DFT results

Within r2SCAN+rVV10, KMg2NaSb2 in P4mm, #99 is found to have a mean Bader charge on potassium atoms of 0.74 e, a mean Bader charge on sodium atoms of 0.84 e, a mean Bader charge on magnesium atoms of 1.54 e and a mean Bader charge on antimony atoms of -2.33 e.

Within r2SCAN+rVV10, C12H10Cl2HgN2 in P-1 is found to have a mean Bader charge on nitrogen atoms of -1.31 e, a mean Bader charge on hydrogen atoms of 0.09 e, a mean Bader charge on mercury atoms of 0.92 e, a mean Bader charge on carbon atoms of 0.16 e and a mean Bader charge on chlorine atoms of -0.59 e.